MnFe2Co4Pt2 (P3m1) by HSE06 → mean density of states in a window of roughly ±0.2 eV centred on EF 0.324 states/eV per atom, spin polarization near EF -23.40 %, maximum local spin moment 3.668 μ_B
Sr2Ga2O5 (Immm) by LDA → computed lowest direct bandgap 2.142 eV